DFT results

Task: estimate the r2SCAN result for CaB6 in Pm-3m, No. 221.
Answer: lowest optical phonon at the zone centre (negative if imaginary) 138.7 cm⁻¹